| Compound | Symmetry | measured | Theory | Formation energy [eV per atom] |
|---|---|---|---|---|
| Na₃PaGe₂Se₆ | C2/m | - | r2SCAN+rVV10 | -1.1 |
| La₇RuPt₄ | Cm | - | DFT (r2SCAN) | -0.9 |
| potassium aluminum hydride (KAlH₄) | I4₁/a | KAlH4 (Pnma): formation enthalpy = -0.3173 eV/atom (single crystal, 298 K) | DFT (r2SCAN) | -0.3 |
| Na₈Mn₄O₁₁ | P1 | - | r2SCAN+U | -1.9 |
| MgPtCm₂O₆ | P2₁/c | - | DFT (r2SCAN) | -2.6 |
| Ca5Al2As6 | Pbam | - | DFT (r2SCAN) | -1.2 |
| ScMgMo | P4/nmm | - | DFT (r2SCAN) | 0.0 |
| KCuHg₂Br₆ | P1 | - | r2SCAN+rVV10 | -0.8 |
| K4AuBrCl2 | P2/m | - | r2SCAN+rVV10 | -1.7 |
| KGa₂VO₆ | C2/c | - | DFT (r2SCAN) | -2.3 |
| ordered Hf₀.₇₅Ti₀.₂₅Si | Pm | - | DFT (r2SCAN) | -0.8 |
| BaZnGe | P6₃/mmc | - | DFT (r2SCAN) | -0.6 |
| Ti₂VIr₅ | Pbam | - | DFT (r2SCAN) | -0.8 |
| La₄CoSn₈ | Pmm2 | - | DFT (r2SCAN) | -0.7 |
| CsNiIrF₆ | Imma | - | r2SCAN+U | -2.2 |
| Na₄YbGe₂Se₆ | C2 | - | DFT (r2SCAN) | -1.2 |
| CsPtWO₆ | Imma | - | DFT (r2SCAN) | -1.6 |
| La2Au3 | Cmcm | - | DFT (r2SCAN) | -0.9 |
| Mg3PdAu12 | P4/mmm | - | DFT (r2SCAN) | -0.3 |
| Sr₂Pd₄InSn | P3̄m1 | - | DFT (r2SCAN) | -0.7 |
| VRu₂Ir | Imm2 | - | DFT (r2SCAN) | -0.3 |
| ScPuBr4 | P-1 | - | r2SCAN+rVV10 | -1.8 |
| Mg₆GaBi₃ | Pbam | - | r2SCAN+rVV10 | -0.2 |
| Y₄Ni₄Ga | C2/m | - | DFT (r2SCAN) | -0.5 |